Calculated properties

[r2SCAN with half a core hole] amorphous mixed oxide of indium, gallium and zinc in the atomic proportions 1:1:2, O atom (neighbours Zn at 1.91 Å (which has 4 O), Zn at 1.98 Å (4 O), In at 2.04 Å (4 O), In at 2.32 Å (6 O)), quenched, defect-free, sample ID 4, 1 eV broadening applied, energy calibrant: measured ZnO peak (remark: such values missed their lab check; a learned potential made the glass): photon energy at which the O K-edge absorption cross section first reaches 0.25 Mb = 531.66 eV, centre of gravity of the oxygen K-edge X-ray absorption spectrum over 528–548 eV = 538.71 eV, O K-edge NEXAFS peak position (1st of 2) = 536.6 eV, absorption peak position E_peak at the O K edge (peak 2 of 2) = 541.6 eV